Calculated properties

Crystal	Symmetry	Case	Theory	Remark	Result
LiSbTe2	R3m	-	GGA-PBE	-	a 5.090 Å; unit-cell parameter c 19.75 Å; ρ 4.315 g/cm3; mean nearest-neighbour distance 2.822 Å
molybdenum ditelluride	-	ultrathin sheet, in-plane εxx = εyy = +2%	DFT-LDA	-	CBM depth below vacuum 4.16 eV
SnPt2S6	P-3m1	-	PBE+D3(BJ)	-	formation enthalpy -0.48 eV/atom
Ba6Cr5O15	R32	-	PBE+U	-	average volume per atom 15.1 Å3/atom
BiCl3	-	sheet, -0.8% uniaxial strain in its plane, at right angles to a shortest lattice vector	DFT-LDA	-	energy relative to the unstrained structure 0.045 meV per atom; uniaxial stress (tension positive) -0.033 N/m
Ti7NiSi8	Pm	(001) biaxial strain, ε = -2.4%	SevenNet-l3i5 (machine-learned potential)	-	average volume per atom 14.2 Å3/atom
K2TaSbO6	P4/mmm	-	r²SCAN	doubtful	harmonic average of the effective mass of holes over crystal directions 1.224 mₑ
CuCd4As3	P-6m2	-	GGA-PBE	-	average volume per atom 22.1 Å3/atom